DFT results

Task: estimate the r²SCAN result for Sc at the symmetric [1$\bar{2}$10] tilt grain boundary with (10$\bar{1}$1) boundary plane in hcp Ru (substitutional at a Ru site 1.9 Å from the GB plane, one solute per 0.66 nm²) (remark: this method missed its lab check).
Answer: E$_{seg}$ relative to a substitutional site in bulk Ru (negative if bound) -0.10 eV